DFT results

1. wurtzite GaN [P63mc], Sc on Ga's site next to a vacancy of Ga, net spin 2 μB at charge -1 and 1 μB at charge -2: r2SCAN (remark: such barriers missed their lab check, and real ones can be far lower) classical capture barrier from the configuration-coordinate curves (electron capture at charge -1) 0.51 eV, Marcus capture barrier (electron capture at charge -1) 0.28 eV, Marcus capture barrier (hole capture at charge -2) 0.57 eV
2. one Sb atom on free-standing monolayer 1H-MoS2 with one Mo vacancy, at the transition state for passing through: r2SCAN+rVV10 distance from the sheet's mid-plane 1.66 Å, Bader charge of Sb 1.01 e, Hirshfeld moment of Sb 0.61 μB, net spin moment 1 μB, shortest Sb-S distance 2.42 Å, deformation energy of the sheet 1.45 eV
3. hole-induced peroxide defect in amorphous In2O3 (self-trapped holes, net charge +2), on atoms no more than a few Å from an O site at the VB top that originally had 2.06 Å, 2.12 Å and 2.35 Å bonds to In: HISS (remark: a learned potential made the glass; not checked against measurements, and a related check on crystals missed; one site in one model) transition level below conduction band (+2/0) 1.14 eV, transition level above valence band (+2/0) 1.74 eV
4. cubic BAs [F-43m], N on As's site, charge -1, 1 unpaired electron, N relaxed off the site: PBEsol (remark: from a small supercell, whose images affect the defect strongly) distance from N to B (the 3 nearest B among the neighbors of N and of its starting site) 1.56 Å, stretching force constant between N and B (the 3 nearest B among the neighbors of N and of its starting site) 9.5 eV/Å², distance from N to B (the 4th nearest B among the neighbors of N and of its starting site) 2.77 Å, stretching force constant between N and B (the 4th nearest B among the neighbors of N and of its starting site) -0.3 eV/Å²
5. bare Ru(0001) surface, reaction [C6H17N2Si]* + Hf(NEtMe)4 → NEtMe* + [C6H17N2Si]Hf(NEtMe)3* (Hf(NEtMe)4 = tetrakis(ethylmethylamido)hafnium) at a full inhibitor layer of bis(dimethylamino)dimethylsilane (bound by SiMe2(NMe2)2 → SiC6H17N2* + ½ H2; 1.9 per nm²), less one molecule per cell,, in-plane cell area 1.57 nm², pressure of the gas 10 Pa: transition-state theory on optB88-vdW//r2SCAN+rVV10 (remark: not checked against measurements; from a constrained structure, not a true saddle; the final products' energy is unknown; with estimated vibrations) log10 of the net rate per site in s⁻¹, ignoring competing reactions (150 °C) -22.5, log10 of the net rate per site in s⁻¹, ignoring competing reactions (250 °C) -18.6, log10 of the net rate per site in s⁻¹, ignoring competing reactions (350 °C) -16.7
6. gas-phase reaction Sn(NEtMe)4 + H2S → Sn(NEtMe)3(SH) + HNEtMe: PBE0-D3(BJ) (remark: not checked against measurements) reaction enthalpy at 298 K -72.8 kJ/mol, reaction entropy at 298 K and 1 bar 34 J/(mol K)
7. BaNi2Ge2 [I4/mmm], r2SCAN structure: r2SCAN mean Fermi velocity 5.89 ×10⁵ m/s
8. RuCp2 adsorbed on bare wurtzite ZnO(10-10), associative (non-dissociative) adsorption at 0.75 nm⁻²: r2SCAN+rVV10 (remark: not checked against measurements) adsorption energy (negative if bound) -1.10 eV
9. gas-phase dissociation SiH2(SMe2) → SiH(SMe2) + H: B2GP-PLYP-D3(BJ)//ωB97X-D3(BJ) (remark: not checked against measurements) bond dissociation energy at 0 K 3.16 eV
10. Si(100)-(2×1), with one H on each dimer atom, O atom (in C3CoNO4; bonded to C; one of 3 alike) of reacted Co(CO)3(NO) (inserted into a surface Si-Si bond), coverage 0.85 per nm²: r2SCAN ΔSCF on r2SCAN+rVV10 geometries (remark: its lab check passed, but had no case like this; other products may be lower; less sure, as electrons probably drifted into a level that the hole pulls down) core-level O 1s binding energy (from the vacuum level of the adsorbate-free surface, calibrated to one measured line) 538.02 eV
11. amorphous 5:1:6 indium-gallium-zinc oxide, In atom (neighbours O at 2.09, 2.12, 2.12, 2.15 and 2.24 Å; nearest metal Zn at 2.95 Å; 2.34 Å from the defect) at an O vacancy (charge +2; the missing O was bonded to 2 In and 2 Zn; nearest metals Zn at 1.9 Å, In at 2.2 Å, In at 2.3 Å, Zn at 2.6 Å and Ga at 3.2 Å): HSE06 ΔSCF on r2SCAN geometries (remark: not checked against measurements; a learned potential made the glass; without the cell's charged background, about 0.2 eV higher per unit of positive charge) core-level In 3d binding-energy shift (relative to its element's mean in the defect-free film) 0.14 eV
12. cubic Ir [Fm-3m], Br_{i} center, most stable position, Br coordination: 4 Ir: r2SCAN Bader charge of Br 0.13 e, Bader volume of Br 11.8 Å³